First-principles data

formula & space group & method & remark & magnetic moment per atom [Bohr magnetons per atom] \\
\hline
RbK3Pd2C4 & P3m1 & r2SCAN+rVV10 & - & 0.00 \\
TaNiP2 & Pnma & r2SCAN & - & 0.00 \\
Zn$_4$RbP$_3$ & P4/mmm & PBE & - & 0.00 \\
Pb$_2$IO$_3$F$_3$ & C2/m & r2SCAN+rVV10 & - & 0.00 \\
V2FeOs & Fm-3m & r2SCAN & - & 0.00 \\
ZrNiS$_2$ & P2/m & r2SCAN+rVV10 & - & 0.00 \\
Mg$_4$LaRbAs$_4$ & C2/c & r2SCAN & - & 0.00 \\
Zn$_2$AcGeSi & I4mm & LDA & - & 0.00 \\
Cu$_3$BiI$_6$ & P$\bar{3}$1m & r2SCAN+rVV10 & - & 0.00 \\
RbFeC$_2$O$_6$ & R$\bar{3}$m & r2SCAN & - & 0.00 \\
CdBaO$_2$ & P3$_1$21 & r2SCANh & - & 0.00 \\
Cr$_6$Cs$_4$S$_7$ & Pm & r2SCAN+rVV10 & - & 0.00 \\
Mn$_2$SrO$_8$ & Fddd & r2SCAN+U & - & 0.00 \\
VMnB8 & P21212 & PBE & - & 0.00 \\
NiNbB & Pnma & r2SCAN & - & 0.00 \\
CaBa$_2$PoO$_6$ & C2/m & r2SCANh & - & 0.00 \\
Mg$_2$LiPCl$_2$ & P$\bar{3}$m1 & r2SCAN+rVV10 & - & 0.00 \\
Tl$_5$Te$_3$ & I4/mcm & r2SCAN+rVV10 & - & 0.00 \\
ZnBa$_2$H$_6$ & C2 & r2SCAN & - & 0.00 \\
SnAg$_2$EuSe$_4$ & I222 & r2SCAN+rVV10 & the magnetic order is undecided & 0.00 \\
Pt$_4$Mg$_9$Ge & P6$_3$/mmc & r2SCAN & - & 0.00 \\
Li$_3$CuO$_4$ & Cmcm & PBE & - & 0.05 \\
VCrFe$_2$O$_6$ & R3 & r2SCAN & - & 0.00 \\
Co3TmB2 & P6/mmm, no. 191 & r2SCAN & 4f moments left out & 0.05 \\
Fe4TiCaP4 & Amm2, no. 38 & r2SCAN+rVV10 & - & 0.06 \\
VCl$_4$ & P$\bar{4}$3m & r2SCAN+rVV10 & - & 0.00 \\
NaSb3O8 & P-62m & r2SCAN & - & 0.00 \\
BiNaS$_2$ & C2/c & PBE & - & 0.00 \\
FeZn$_2$HgS$_4$ & P$\bar{4}$m2 & r2SCAN & - & 0.00 \\
Cu2ZnSiSe4 & I-42m & r2SCAN+rVV10 & - & 0.00 \\
ilmenite-type PbCaO$_3$ & - & r2SCANh & - & 0.00 \\
PtZrC & F$\bar{4}$3m & r2SCAN & - & 0.00 \\